Computed values

formula, symmetry, system, method, remark, result, experimental value
BiAg2IClF3, No. 2, (013)-oriented surface, r²SCAN, perhaps lowered by a distortion, surface energy 0.15 J/m², -
Mn5Ge4O18, P-421m, -, HSE06, -, theoretical least direct gap 1.89 eV, -
Mg2YCa2LiS6, No. 12, (131)-oriented surface, r2SCAN+rVV10, -, surface energy 0.60 J/m², -
antiperovskite TlTi3C, -, -, r²SCAN, -, shear modulus 81 GPa; Young's modulus 208 GPa, -
Au4KCs4Br, No. 123, substitutional calcium impurity at the potassium site (Ca_K), "derived from the study of a defect (r2SCAN+rVV10, against HSE06's band edges)", -, formation energy of the ionised donor at the conduction-band bottom 0.38 eV, -
BeHgTe2, No. 115, -, HSE06, -, theoretical band gap 1.21 eV, -
InPt, No. 12, (201)-oriented surface, r²SCAN, -, work function 4.46 eV, -
CaAl2O4, Pmmn, -, r²SCAN, -, density 3.48 g/cm³; energy above competing phases 13 meV/atom; cohesive energy 6.26 eV/atom, CaAl2O4 (P21/c): density = 2945 kg/m³ (X-ray)
MoW3Ta3LaS14, No. 176, -, HSE06, -, theoretical least direct gap 1.70 eV; theoretical band gap with spin-orbit coupling 1.50 eV, -
Rb3SrIO6, R3, -, HSE06, -, theoretical band gap 3.75 eV, -
Cs2Y6Ge5Se7, P1, -, r²SCAN, -, formation energy -1.41 eV per atom, -
Ir2Ru2Si3As, No. 14, -, r²SCAN, -, formation energy -0.60 eV per atom, -